{"compound": "Nb3V5Pd", "space_group": "Imm2, No. 44", "method": "PBEsol", "density of states within about 0.4 eV of the Fermi level [states/eV per atom]": 1.089, "energy of mixing from Nb8Pd and V8Pd in the I4/mmm structure [meV/atom]": 54.36}
{"compound": "MoCu5", "space_group": "R-3c, No. 167", "system": "neutral Cu monovacancy (next to 9 Cu and 3 Mo), simulation box of 36 atoms", "method": "r2SCAN", "density of states within about 0.4 eV of the Fermi level [states/eV per atom]": 0.766}
{"compound": "Cu2GeTe3", "space_group": "Cm, No. 8", "method": "rSCAN", "density of states within about 0.4 eV of the Fermi level [states/eV per atom]": 0.199}
{"compound": "CoNiB", "space_group": "Fdd2, No. 43", "system": "Al incorporated on the Co sublattice, 1/8 substitution", "method": "HSE06", "density of states within about 0.4 eV of the Fermi level [states/eV per atom]": 0.362}
{"compound": "Pb2AsI", "space_group": "R3m, No. 160", "system": "neutral I monovacancy, simulation box of 28 atoms", "method": "r2SCAN+SOC", "density of states within about 0.4 eV of the Fermi level [states/eV per atom]": 0.211}
{"compound": "HfTi5NbN7", "space_group": "Imm2, No. 44", "system": "Mo incorporated on the Ti sublattice (site 5 of 5), 20% Mo doping", "method": "PBEsol", "density of states within about 0.4 eV of the Fermi level [states/eV per atom]": 0.420}
{"compound": "W2TiSi2C5", "space_group": "R3m", "method": "HSE12s", "density of states within about 0.4 eV of the Fermi level [states/eV per atom]": 0.293}
{"compound": "Sc2Pt9Ni", "space_group": "P4/mmm, No. 123", "system": "Ti incorporated on the Sc sublattice, 1/4 substitution", "method": "vdW-DF2", "density of states within about 0.4 eV of the Fermi level [states/eV per atom]": 0.948}
{"compound": "MgZn2-type YbOs2", "system": "Ta incorporated on the Yb sublattice, 1/12 substitution", "method": "r2SCAN", "remark": "doubtful", "density of states within about 0.4 eV of the Fermi level [states/eV per atom]": 2.797}
{"compound": "ScZrP2", "space_group": "R-3m, No. 166", "system": "Ta incorporated on the Zr sublattice, 1/7 substitution", "method": "r2SCAN+SOC", "density of states within about 0.4 eV of the Fermi level [states/eV per atom]": 0.367}
{"compound": "Nb2CN", "space_group": "P3m1, No. 156", "method": "r2SCAN+SOC", "density of states within about 0.4 eV of the Fermi level [states/eV per atom]": 0.368}
{"compound": "TaWS2Se2", "space_group": "R3m, No. 160", "system": "neutral W monovacancy, simulation box of 24 atoms", "method": "r2SCAN", "density of states within about 0.4 eV of the Fermi level [states/eV per atom]": 0.593}
{"compound": "Mo3Rh5", "space_group": "Amm2", "system": "neutral Mo vacancy (site 3 of 3), 32-atom cell", "method": "r2SCAN+rVV10", "density of states within about 0.4 eV of the Fermi level [states/eV per atom]": 0.801}
{"compound": "HfZr2TiN4", "space_group": "P3m1, No. 156", "system": "neutral N monovacancy (next to 3 Hf and 3 Zr), simulation box of 32 atoms", "method": "r2SCAN-L", "density of states within about 0.4 eV of the Fermi level [states/eV per atom]": 0.351}
{"compound": "Cr3Mn3Te8", "space_group": "R-3m, No. 166", "system": "S incorporated on the Te sublattice (next to 3 Cr and 1 Mn), 1/16 substitution", "method": "PBEsol", "density of states within about 0.4 eV of the Fermi level [states/eV per atom]": 0.717, "spin polarisation near the Fermi level [%]": -28.01, "net spin moment of the cell [μB]": 44.28, "largest spin moment on one atom [μB]": 4.052}
{"compound": "EuBi2O4Cl", "space_group": "P4/mmm", "method": "PBEsol", "density of states within about 0.4 eV of the Fermi level [states/eV per atom]": 0.652, "spin polarisation near the Fermi level [%]": 99.92, "largest spin moment on one atom [μB]": 6.062}
{"compound": "HfPd9Sn2", "space_group": "P4/mmm, No. 123", "method": "mBEEF", "density of states within about 0.4 eV of the Fermi level [states/eV per atom]": 0.257}
{"compound": "CaSc2In3", "space_group": "P4/mmm", "system": "La substituting for Ca, 1 in 4", "method": "HSE06", "density of states within about 0.4 eV of the Fermi level [states/eV per atom]": 0.483}
{"compound": "Pd12AuIn3", "space_group": "P4/mmm, No. 123", "method": "LDA", "density of states within about 0.4 eV of the Fermi level [states/eV per atom]": 0.833}
{"compound": "Sr2CuO3", "space_group": "Immm, No. 71", "system": "Ta incorporated on the Cu sublattice, 1/5 substitution", "method": "AM05", "density of states within about 0.4 eV of the Fermi level [states/eV per atom]": 0.183}
{"compound": "Co2MgAl", "space_group": "I4/mmm, No. 139", "method": "r2SCAN", "density of states within about 0.4 eV of the Fermi level [states/eV per atom]": 0.754, "shear modulus (Hill average) [GPa]": 107.6, "Young's modulus (Hill average) [GPa]": 261.0, "Poisson's ratio (Hill average)": 0.213, "longitudinal speed of sound in a polycrystal [km/s]": 7.134, "transverse speed of sound in a polycrystal [km/s]": 4.308}
{"compound": "Mg6GaO8", "space_group": "Fm-3m", "method": "TPSS", "density of states within about 0.4 eV of the Fermi level [states/eV per atom]": 0.534}
{"compound": "Sr2TiTaO6", "space_group": "Fm-3m", "method": "BEEF-vdW", "density of states within about 0.4 eV of the Fermi level [states/eV per atom]": 0.234}
{"compound": "CrCo2Zn2", "space_group": "I4/mmm", "system": "Mn substituting for Cr, 1 in 5", "method": "BEEF-vdW", "density of states within about 0.4 eV of the Fermi level [states/eV per atom]": 0.825}